Simulation summary

Formula & Symmetry & System & Theory & Result \\
\hline
MgGeN2 & P3m1 & Ga substituting for Ge, under +1.6% of biaxial strain in the (0001) plane (on the ordered crystal's own axes), 11.1% Ga & DFT-PBEsol & M$_{tot}$ per cell 0.982 μB; maximum local spin moment 0.237 μB \\
rhombohedral Al$_{4}$C$_{3}$ & - & (11$\bar{2}$0) facet, d$_{slab}$ = 8.3 Å & LAK & E$_{vac}$ − E$_{CBM}$ 3.6 eV \\
MoReSe$_{4}$ & #51 & - & PBE+D3(BJ) & cell volume per atom 19 Å³/atom \\
Ge3Si3N8 & R3 & neutral O interstitial, 28-atom cell & PBE0 & calculated largest eigenvalue gap in the neighborhood of the Fermi level 4.754 eV; calculated energy separation between the highest filled and lowest empty states 4.754 eV \\